Computed values

* Cu(111) (clean surface), surface Cu atom (bonded to 9 Cu, and to I of the adsorbate; level with the adsorbate-free surface's top heavy atom; one of 8 alike) beside reacted InI3 (split into In (on Cu) and 3 × I (on Cu)), coverage 1.14 per nm²: r2SCAN ΔSCF on r2SCAN+rVV10 geometries (remark: its lab check passed, but had no case like this; other products may be lower) BE(Cu 2p3/2) relative to the Fermi edge with single-line experimental calibration 932.70 eV, Cu 2p3/2 binding energy shift relative to the substrate peak -0.11 eV, Cu 2p3/2 CLS in the initial-state approximation, relative to the substrate peak -0.25 eV, final-state component of the Cu 2p3/2 CLS (referenced to the substrate line) 0.14 eV